First-principles data

Within rev-vdW-DF2, the reaction Ru(EtCp)(dmpd)* → Ru(CH3C(CH)CHC(CH2)CH3)(EtCp)* + H* on Ru(10-15) precovered with 1.2 (EtCp) per nm² (1.69 nm² cell, dmpd: 2,4-dimethylpentadienyl) is found to have a d_TS(C-H), breaking bond of 1.45 angstrom, a magnitude of the imaginary frequency at the transition state in the rigid-slab approximation of 836 cm-1, a net charge on the adsorbate at the saddle point (Bader partitioning) of -0.42 e and a ΔE_ZPE‡ for the forward reaction of -0.10 eV.

the reaction Rh(C2H4)2(acac)* → Rh(CH3C(O)CHC(CH2)O)(C2H4)2* + H* on Rh(111) precovered with 7.6 CO per nm² (1.57 nm² cell, acac: acetylacetonate) was studied in rev-vdW-DF2, where its d_TS(C-H), breaking bond equals 1.53 angstrom, its magnitude of the imaginary frequency at the transition state in the rigid-slab approximation equals 874 cm-1, its net charge on the adsorbate at the saddle point (Bader partitioning) equals 0.09 e and its ΔE_ZPE‡ for the forward reaction equals -0.16 eV.

the reaction MoCp(CO)2(NO)* → Mo(cyclo[CCHCHCHCH])(CO)2(NO)* + H* on Mo(110) precovered with 9.1 CO per nm² (1.75 nm² cell) was studied in rev-vdW-DF2 (remark: the barrier may be too high, as the path starts above the reactants' lowest state; the layer rearranges into a higher form than its reference, and a lower one may exist), where its d_TS(C-H), breaking bond equals 1.64 angstrom, its magnitude of the imaginary frequency at the transition state in the rigid-slab approximation equals 817 cm-1, its net charge on the adsorbate at the saddle point (Bader partitioning) equals -2.51 e and its ΔE_ZPE‡ for the forward reaction equals -0.17 eV.

the reaction (Cp)* → cyclo[CCHCHCHCH]* + H* on Ir(211) precovered with 5.5 O per nm² (1.09 nm² cell) was studied in rev-vdW-DF2, where its d_TS(C-H), breaking bond equals 1.61 angstrom, its magnitude of the imaginary frequency at the transition state in the rigid-slab approximation equals 725 cm-1, its net charge on the adsorbate at the saddle point (Bader partitioning) equals -0.06 e and its ΔE_ZPE‡ for the forward reaction equals -0.19 eV.